Q: What does r²SCAN+rVV10 give for Bi substituting for Pb (next to 1 Se and 5 Te) in Pb3SnSeTe3 (P4/mmm) (1 in 12) (remark: doubtful)?
A: The substitution energy is 0.91 eV.

Q: What does PBEsol give for substitutional I on the Te site (site 2 of 4) in a sheet of BiSbSeTe2 (1/8 substitution) (remark: doubtful: it includes the strain energy of another functional's geometry)?
A: The substitution energy is 0.14 eV.

Q: What does PBE give for substitutional B on the N site in Ti2AlN MAX phase (1/8 substitution) (remark: doubtful: it includes the strain energy of another functional's geometry)?
A: The substitution energy is 2.72 eV.

Task: estimate the rev-vdW-DF2 result for substitutional In on the Ge site (next to 3 Ge and 1 Si) in ordered Ge0.4Si0.6 (C2/m) (1/12 substitution) (remark: doubtful: it includes the strain energy of another functional's geometry).
Answer: substitution energy 0.95 eV